r2SCAN gives tetragonal Ti₃Mn₂Co (space group P4/mmm) a mean spins by Hirshfeld partitioning (Mn) of 1.28 μB and a mean spins by Hirshfeld partitioning (Co) of 0.96 μB.

r2SCAN gives tetragonal Ti₂Mn (space group I4/mmm) a mean spins by Hirshfeld partitioning (Mn) of 0.52 μB.

r2SCAN predicts that orthorhombic Sc₃MgFe (space group Pmma) has a mean spins by Hirshfeld partitioning (Fe) of 1.92 μB.

r2SCAN gives hexagonal Sc₆VBi₂ (space group P-62m) a mean spins by Hirshfeld partitioning (V) of 2.20 μB.

r2SCAN predicts that V6CrPt (space group Amm2) has a mean spins by Hirshfeld partitioning (Cr) of 1.46 μB.

r2SCAN predicts that tetragonal CrNiRh₆ (space group P4/mmm) has a mean spins by Hirshfeld partitioning (Cr) of 2.63 μB.

r2SCAN gives tetragonal V₂Co₂Pt (space group P4/mbm) a mean spins by Hirshfeld partitioning (Co) of 0.69 μB.

r2SCAN predicts that cubic La₁₂Co₆Sb (space group Im-3) has a mean spins by Hirshfeld partitioning (Co) of 0.77 μB.